## adatom of O on free-standing monolayer ZrNCl (β)
dielectric-dependent range-separated hybrid r2SCAN results
remark: the same atoms are lower as another defect; such values missed their lab check
transition level above valence band (0/-2): 3.27 eV
transition level below conduction band (0/-2): 0.61 eV
transition level relative to the vacuum level (0/-2): -4.70 eV

## perovskite superlattice with SrTiO3 and CaTiO3 layered parallel to the (001) plane, 1/1 cation-layer stacking, stress-free
PBEsol results
remark: not checked against measurements
energy relative to 0.5 perovskite SrTiO3 + 0.5 perovskite CaTiO3: 61.4 meV per formula unit